SF6 in No. 229, under an applied pressure of 6 GPa
functional: GW (G0W0 from HSE06)
computed band gap Eg: 13.4 eV

NiPdSi2 in No. 99
functional: HSE06
computed band gap Eg: 0.0 eV